Computed values

NaCdP (Pnma) by DFT-r2SCAN => bulk modulus K 51 GPa